| Crystal | Space group | System | Method | Remark | Result |
|---|---|---|---|---|---|
| ordered W₀.₂₅Mo₀.₇₅Se₀.₇₅Te₁.₂₅ | P3m1, no. 156 | under biaxial strain of -3% in the (0001) plane | rev-vdW-DF2 | - | volume 22.4 Å³ per atom |
| Co₂ZnGa | I4/mmm, no. 139 | - | PET-OMat-S (machine-learned potential) | - | shear modulus (Hill average) 43.28 GPa; Young's modulus (Hill average) 117.3 GPa; highest zone-centre vibration of the computed cell 249.7 cm⁻¹; Poisson's ratio (Hill average) 0.355 |
| SnCdSeTe | Pmmm | at 2 GPa | HLE17 | - | computed band gap 0.00 eV |
| CaCo₃SiGe₃O₁₂ | R3̄, no. 148 | - | HSE06 | - | largest spin moment on one atom 2.676 μB |
| Ca₂TaZrO₆ | R3, no. 146 | - | r²SCAN | - | density of states within about 0.2 eV of the Fermi level 0.292 states/eV per atom |
| NiWO4 | P2/c | - | MS0 | not the ground state | net magnetic moment 0.33 μB per atom |
| ScTiPt | P6̄2m, no. 189 | - | PET-OMat-S (machine-learned potential) | - | shear modulus (Hill average) 29.71 GPa; Young's modulus (Hill average) 82.31 GPa; elastic constant C11 152.9 GPa; elastic constant C12 120.9 GPa; elastic constant C13 90.72 GPa; elastic constant C33 165.6 GPa |
| CsKPdSe₂ | Imm2, no. 44 | - | MACE-MPA-0 (machine-learned potential) | - | shear modulus (Hill average) 8.95 GPa; Young's modulus (Hill average) 23.98 GPa; Poisson's ratio (Hill average) 0.339; longitudinal speed of sound in a polycrystal 2.823 km/s; transverse speed of sound in a polycrystal 1.393 km/s; elastic Debye temperature 147.6 K |